AuLiS (Fddd), Cd_Li center, 1 in 8 / PBE / ΔE_sub: 2.6 eV
CuNiSi (F-43m) / revPBE / V/N: 14 Å^3/atom
copper(110) surface (Fm-3m), 7.6 Å film / PBEsol / surface energy: 1.9 J/m^2 [measured: Cu (Fm-3m): mean surface energy = 1.7 J/m² (approximate, solid-vapour)]
Ni2Pt(110) surface (I4/mmm), 7.5 Å film / EAM (force field) / surface energy: 2.4 J/m^2